crystal  space group  system  theory  remark  result
m-HfO₂ (space group P21/c) with substitutional Al at 12.5% and Ti at 6.25% of cation sites plus charge-compensating vacancies at 3.12% of O sites  -  unstressed, disorder represented by a single Hf₂₆Al₄Ti₂O₆₂ quasirandom cell  r2SCAN+rVV10  -  mass density 9.091 g/cm3; effective phonon frequency of the polar modes 345 cm-1
polar orthorhombic (Pca21) HfO2 with In on 18.8% of the cation sites and compensating vacancies on 4.69% of the O sites  -  stress-free, one quasi-random Hf26In6O61 cell  r2SCAN+rVV10  -  mass density 9.778 g/cm3; effective phonon frequency of the polar modes 276 cm-1
Mo₃Si  Pm3̄n, #223  atomic site-swapping disorder, long-range order parameter S = 0.50, with 1 fully ordered and 0 fully disordered  DFT-PBEsol  -  ρ 8.99 g/cm3; ΔV/V_0 vs. the defect-free crystal with equal site count (uncertainty ≥ 0.5 percentage points) 2.4 %
HfO₂:Sr (Pca2₁, Sr on 6.25% of cation sites, 3.12% of O sites vacant for charge balance), dopants filling adjacent (010) cation planes in turn  -  supercell of Hf₃₀Sr₂O₆₂, σ_ij = 0 for all components  r2SCAN+rVV10  -  mass density 10.061 g/cm3; effective phonon frequency of the polar modes 298 cm-1
wurtzite Al₀.₇₅Sc₀.₂₅N co-doped with Zn (4.17% of cation sites) and Zr (4.17% of cation sites)  -  unstressed, disorder represented by a single Al₃₂Sc₁₂Zr₂Zn₂N₄₈ quasirandom cell  r2SCAN+rVV10  -  mass density 3.603 g/cm3; effective polar phonon frequency perpendicular to the c axis 606 cm-1; effective frequency of polar phonons polarized along c 495 cm-1
P42/nmc HfO₂ containing 6.25 cation% Sc, compensating O vacancies on 1.56% and further uncompensated O vacancies on 1.56% of the O sites  -  unstressed, disorder represented by a single Hf₃₀Sc₂O₆₂ quasirandom cell  r2SCAN+rVV10  the tetragonal cell is distorted, and is tetragonal only on average  mass density 10.122 g/cm3; effective phonon frequency of the polar modes 247 cm-1
Y-doped wurtzite Al₀.₇₅Sc₀.₂₅N with Y on 2.08% of cation sites  -  unstressed, disorder represented by a single Al₃₅Sc₁₂YN₄₈ quasirandom cell  r2SCAN+rVV10  -  mass density 3.421 g/cm3; effective polar phonon frequency perpendicular to the c axis 618 cm-1; effective frequency of polar phonons polarized along c 510 cm-1
polar orthorhombic (Pca2_1) HfO₂, Y on 12.5% of cation sites, Ce on 6.25% of cation sites, compensating O vacancies on 3.12% of O sites  -  unstressed, disorder represented by a single Hf₂₆Y₄Ce₂O₆₂ quasirandom cell  r2SCAN+rVV10  the polar phase is strongly distorted  mass density 9.519 g/cm3; effective phonon frequency of the polar modes 267 cm-1
PtSi  Pnma, #62  Pt randomly substituted for Si, c = 12.0/100 per lattice site, or 24% relative to Si sites only  DFT-PBEsol  the perfect host distorts too; the lattice partly rebuilt itself on relaxing; a cell changed shape, which a film might not allow  ρ 14.4 g/cm3; ΔV/V_0 vs. the defect-free crystal with equal site count (uncertainty ≥ 0.5 percentage points) 1.7 %
hydrogenated amorphous silicon carbonitride (SiCN:H) with 39% H  -  -  r2SCAN+rVV10  the glass is a bond-switching model  mass density 1.89 g/cm3
monoclinic (P21/c) ZrO2 with Lu on 3.12% of the cation sites and Ta on 3.12% of the cation sites  -  stress-free, one quasi-random Zr30LuTaO64 cell  r2SCAN+rVV10  -  mass density 6.104 g/cm3; effective phonon frequency of the polar modes 347 cm-1
Gd-doped wurtzite AlN with Gd on 16.7% of cation sites  -  (0001) growth plane, -1% biaxial strain, disorder represented by a single quasi-random Al₄₀Gd₈N₄₈ supercell  r2SCAN+rVV10  -  mass density 4.578 g/cm3; effective polar phonon frequency perpendicular to the c axis 599 cm-1; effective frequency of polar phonons polarized along c 532 cm-1
Cu₂₀Si₈₀ in the amorphous state  -  structure obtained by quenching the liquid  DFT-PBEsol  not fully relaxed; a learned potential made the glass  mass density 3.36 g/cm3
Nb,N-codoped monoclinic ZrO₂ (P21/c) with Nb on 6.25% of cation sites and N on 3.12% of anion sites  -  unstressed, disorder represented by a single Zr₃₀Nb₂O₆₂N₂ quasirandom cell  r2SCAN+rVV10  -  mass density 5.858 g/cm3; effective phonon frequency of the polar modes 349 cm-1
tetragonal (P42/nmc) Hf₀.₅Zr₀.₅O₂ doped with 6.25 at.% Ge (cation basis)  -  epitaxially strained to the (111) plane of the polar phase at +2% biaxial strain, in its own lowest-energy orientation, single Hf₁₅Zr₁₅Ge₂O₆₄ SQS  r2SCAN+rVV10  the tetragonal cell is distorted, and is tetragonal only on average  mass density 8.002 g/cm3; effective phonon frequency of the polar modes 251 cm-1
Ti-alloyed polar Pca2₁ HfO₂ with Ti on 6.25% of cation sites  -  (001) growth plane, -3% biaxial strain, disorder represented by a single quasi-random Hf₃₀Ti₂O₆₄ supercell  r2SCAN+rVV10  -  mass density 10.665 g/cm3; effective phonon frequency of the polar modes 333 cm-1
tetragonal (P42/nmc) ZrO₂ doped with 6.25 at.% Ge (cation basis)  -  epitaxially strained to the (001) plane of the polar phase at +2% biaxial strain, in its own lowest-energy orientation, single Zr₃₀Ge₂O₆₄ SQS  r2SCAN+rVV10  the tetragonal cell is distorted, and is tetragonal only on average  mass density 5.814 g/cm3; effective phonon frequency of the polar modes 302 cm-1
B-doped wurtzite GaN with B on 8.33% of cation sites  -  (0001) growth plane, +2% biaxial strain, disorder represented by a single quasi-random Ga₄₄B₄N₄₈ supercell  r2SCAN+rVV10  -  mass density 5.898 g/cm3; effective polar phonon frequency perpendicular to the c axis 533 cm-1; effective frequency of polar phonons polarized along c 526 cm-1
solid Ru(C6H4N)(C5H5) (C6H4N has SMILES [N-]=C=C1C=CC=C1)  -  molecular crystal, space group P212121, 4 formula units per primitive cell, hypothetical packing copied from the Fe analogue  rev-vdW-DF2  -  ρ 1.926 g/cm3; smallest unit cell dimension 7.806 Å; second-largest lattice constant 10.621 Å; largest of the lattice parameters a, b and c 10.661 Å; lowest optical phonon frequency at Γ 39 cm-1
Pr-doped, O-deficient tetragonal HfO₂ (P42/nmc) with Pr on 12.5% of cation sites and compensating vacancies on 3.12% of O sites  -  unstressed, disorder represented by a single Hf₂₈Pr₄O₆₂ quasirandom cell  r2SCAN+rVV10  the tetragonal cell is distorted, and is tetragonal only on average  mass density 10.020 g/cm3
monoclinic (P21/c) Hf0.5Zr0.5O2  -  clamped to the polar phase's (111) plane at +3% biaxial strain, in its own lowest orientation, one quasi-random Hf16Zr16O64 cell  r2SCAN+rVV10  -  mass density 8.155 g/cm3; effective phonon frequency of the polar modes 336 cm-1
Al₄Ca  I4/mmm, #139  randomly distributed Ca vacancies, c = 6.0/100 per lattice site, or 30% relative to Ca sites only  DFT-PBEsol  a cell changed shape, which a film might not allow  ρ 2.22 g/cm3; ΔV/V_0 vs. the defect-free crystal with equal site count (uncertainty ≥ 0.5 percentage points) -2.0 %
HfO₂ with the monoclinic P21/c structure, Ca acceptors on 3.12% of the cation sublattice, O-site vacancies (1.56%) providing charge compensation  -  epitaxially strained to the (001) plane of the polar phase at -3% biaxial strain, in its own lowest-energy orientation, single Hf₃₁CaO₆₃ SQS  r2SCAN+rVV10  -  mass density 10.340 g/cm3; effective phonon frequency of the polar modes 367 cm-1
m-ZrO₂ (space group P21/c) with substitutional Gd at 6.25% and Ce at 3.12% of cation sites plus charge-compensating vacancies at 1.56% of O sites  -  unstressed, disorder represented by a single Zr₂₉Gd₂CeO₆₃ quasirandom cell  r2SCAN+rVV10  -  mass density 5.992 g/cm3; effective phonon frequency of the polar modes 335 cm-1
polar orthorhombic (Pca21) ZrO2 with Sn on 12.5% of the cation sites  -  stress-free, one quasi-random Zr28Sn4O64 cell  r2SCAN+rVV10  -  mass density 6.196 g/cm3; effective phonon frequency of the polar modes 297 cm-1
HfO₂ with the monoclinic P21/c structure, Al acceptors on 6.25% of the cation sublattice, O-site vacancies (1.56%) providing charge compensation  -  epitaxially strained to the (001) plane of the polar phase at -2% biaxial strain, in its own lowest-energy orientation, single Hf₃₀Al₂O₆₃ SQS  r2SCAN+rVV10  -  mass density 10.079 g/cm3; effective phonon frequency of the polar modes 351 cm-1
CoSi2  Fm-3m  randomly placed C atoms on Si sites, 5.8 per 100 lattice sites, or 9% of the Si sites  DFT-PBEsol  many defects may have changed form on relaxing; not fully relaxed  ρ 5.16 g/cm3; ΔV/V_0 vs. the defect-free crystal with equal site count (uncertainty ≥ 0.5 percentage points) -3.8 %
m-phase HfO₂ (P21/c), Al dopant at 6.25% of cation sites, O vacancies at 1.56% (charge-compensating) and 3.12% (uncompensated) of O sites  -  unstressed, disorder represented by a single Hf₃₀Al₂O₆₁ quasirandom cell  r2SCAN+rVV10  -  mass density 9.787 g/cm3; effective phonon frequency of the polar modes 351 cm-1
wurtzite AlN with Mg on 8.33% of the cation sites and Zr on 8.33% of the cation sites  -  (0001) film at +3% biaxial strain, one quasi-random Al40Mg4Zr4N48 cell  r2SCAN+rVV10  -  mass density 3.394 g/cm3; effective polar phonon frequency perpendicular to the c axis 595 cm-1; effective frequency of polar phonons polarized along c 501 cm-1
wurtzite Ga0.75Sc0.25N with La on 2.08% of the cation sites  -  stress-free, one quasi-random Ga35Sc12LaN48 cell  r2SCAN+rVV10  -  mass density 5.392 g/cm3; effective polar phonon frequency perpendicular to the c axis 529 cm-1; effective frequency of polar phonons polarized along c 466 cm-1
Ta2N  P-3m1  randomly placed H atoms on N sites, 12.1 per 100 lattice sites, or 36% of the N sites  DFT-PBEsol  a cell changed shape, which a film might not allow  ρ 15.9 g/cm3; ΔV/V_0 vs. the defect-free crystal with equal site count (uncertainty ≥ 0.5 percentage points) -2.1 %
tetragonal (P42/nmc) Hf0.5Zr0.5O2 with La on 6.25% of the cation sites and compensating vacancies on 1.56% of the O sites  -  clamped to the polar phase's (111) plane at +2% biaxial strain, in its own lowest orientation, one quasi-random Hf15Zr15La2O63 cell  r2SCAN+rVV10  the tetragonal cell is distorted, and is tetragonal only on average  mass density 7.989 g/cm3; effective phonon frequency of the polar modes 217 cm-1